| crystal | case | theory | remark | base-10 logarithm of the per-site net rate in s⁻¹ at 250 °C, assuming no competing reactions | base-10 logarithm of the per-site net rate in s⁻¹ at 400 °C, assuming no competing reactions | base-10 logarithm of the per-site net rate in s⁻¹ at 550 °C, assuming no competing reactions |
|---|---|---|---|---|---|---|
| a-SiO2 slab with 4.1 surface OH per nm² | reaction O-H* + MoO2Cl2 → O-MoO2Cl* + HCl at a full inhibitor layer of pyridine (bound by pyridine → pyridine*; 2.1 per nm²), less one molecule per cell,, cell footprint 1.45 nm², gas pressure set to 10 Pa | transition-state theory on HSE06-D3(BJ)//r²SCAN+rVV10 | not checked against measurements; one patch of a glass that a learned potential made; the slab has a lower form; with estimated vibrations | 1.4 | 1.0 | 0.8 |